Computed values

Crystal & Space group & Functional & Hill-averaged shear modulus G$_{H}$ [GPa] & VRH-averaged elastic modulus E [GPa] & Elastic stiffness constant C$_{11}$ [GPa] & Elastic stiffness constant C$_{12}$ [GPa] & Elastic stiffness constant C$_{44}$ [GPa] & Poisson's ratio (Voigt–Reuss–Hill average) \\
\hline
cubic W$_{2}$MoTa & Fm-3m & PET-MAD-S 1.6 (machine-learned potential) & 94.88 & 246.5 & 335.9 & 138.9 & 92.53 & 0.299 \\